| crystal | symmetry | system | method | lowest zone-center optical phonon frequency (negative if imaginary) [1/cm] |
|---|---|---|---|---|
| Ge$_3$Si$_3$N$_8$ | P-6 | biaxially strained by +2% in the (0001) plane | r²SCAN | 146.9 |
| BiGaAl$_2$Sb$_4$ | P-4m2 | - | PET-OMat-S (machine-learned potential) | 16.56 |
| stumpflite (PtSb) | - | - | PET-OMAD-S (machine-learned potential) | 51.45 |
| zirconium diboride (ZrB$_2$) | P6/mmm | cell parameters taken from TaB$_2$ | GGA-PBEsol | 544.1 |
| Rb$_6$ScAlO$_6$ | Cm | - | SevenNet-l3i5 (machine-learned potential) | 32.76 |
| CoRu2O4 | Fd-3m | - | PET-OMat-S (machine-learned potential) | -137.9 |
| cubic barium tin oxide | Pm-3m | uniaxially strained by -1.5% along [110] | rigid-ion Morse (force field) | 138.0 |
| silicon dioxide (SiO$_2$) | P6$_2$22 | (10-10) in-plane biaxial strain of +3%, no out-of-plane cell relaxation | non-SCC DFTB (tight binding) | 103.5 |